First-principles data

Crystal	Space group	Case	Theory	Remark	Result
monoclinic NaSbS2	-	-	HSE	-	minimum interatomic distance 2.438 angstrom
Cr3Pt3Au2	Cmmm	-	PET-OMat-S (machine-learned potential)	not the ground state	isotropic shear modulus μ (Hill approximation) 52.84 GPa; VRH Young's modulus 142.3 GPa; maximum zone-centre phonon frequency ω_max of the modelled cell 225.1 1/cm; isotropic Poisson ratio (VRH) 0.346; polycrystalline longitudinal elastic wave velocity v_l 3.874 km/s; speed of sound (shear waves, polycrystal) 1.879 km/s
VPt5Ni6	Immm	(001)-oriented surface, 5.6 Å film	GGA-PBEsol	-	computed energy band gap 0.0 eV
La4GaSb	C2/c	(100) surface, 4.1 Å film	r²SCAN	-	DOS within ~0.2 eV of E_F 1.496 states/eV per atom
B2PSb	R3m	(11-20)-oriented surface, 3.5 Å film	TM	-	electron affinity 4.1 eV
ordered InP0.2As0.4Sb0.4	Imm2	(100)-oriented surface, 4.4 Å film	HSE	-	ionization energy 5.4 eV
CdSnO3	P21/m	-	DFT-LDA	doubtful	reciprocal of the direction-averaged inverse hole effective mass 0.661 m₀
Rh3CoAl4	P4/mmm	-	HSE	-	computed energy band gap 0.0 eV
VP4	C2/c	(001)-oriented surface, 8.1 Å film	r²SCAN	-	average distance from each atom to its closest neighbor 2.211 angstrom; z_max − z_min of the slab's atomic positions 6.575 angstrom; minimum interatomic distance 2.185 angstrom
InAl2N3	Cc	(010)-oriented surface, 4.9 Å film	HSE	-	ionization energy 5.4 eV
LaOH	F-43m	(110)-oriented surface, 6.0 Å film	HSE12s	doubtful: it includes the strain energy of another functional's geometry	surface energy γ 0.8 J m⁻²
Rh5Cu	C2/m	-	AM05	doubtful: it includes the strain energy of another functional's geometry	heat of formation 0.1 eV atom⁻¹